We ran DFT (PBEsol) on monoclinic NaCdSbS3 (space group No. 15) and found that its heat of formation is -0.67 eV per atom. We ran vdW-DF3-opt2 on tetragonal HfPd4Au4 (space group No. 139) (remark: doubtful: it includes the strain energy of another functional's geometry) and found that its heat of formation is -0.45 eV per atom. We ran DFT (PBEsol) on Sr2Ag (space group Pnma) and found that its heat of formation is -0.18 eV per atom. We ran rVV10 on Ga6Te5Se (space group Cm) and found that its heat of formation is -0.37 eV per atom.